Computed values

Within r²SCANh, Y₄Ta₁₂O₃₅S (Cm) is found to have a computed E_gap of 2.92 eV.

Within DFT (r2SCAN), Ba₂HoBiO₆ (R3̄) (remark: 4f levels left out) is found to have a computed E_gap of 2.71 eV.

Ba₂₆YPO₂₆ (Fm3̄m) was studied in r²SCAN0, where its computed E_gap equals 2.93 eV.

Within hybrid DFT (HSE06), Na₆MgCd₈Al₈P₁₆ (P1) is found to have a computed E_gap of 2.12 eV.

Within hybrid DFT (HSE06), Na₂₆Li₂Mg₂₄RhBi₂₅ (P2) is found to have a computed E_gap of 0.00 eV.

Ca₂NiCoN₂ (P4₂/mnm) was studied in DFT (r2SCAN), where its computed E_gap equals 0.00 eV.

InTi₂(PO₄)₃ (R3̄c) (start: r²SCAN) was studied in GW (G0W0 from r²SCAN), where its computed E_gap equals 4.18 eV.

Ni₂CuSb₂ (P6̄m2) was studied in DFT (r2SCAN), where its computed E_gap equals 0.00 eV.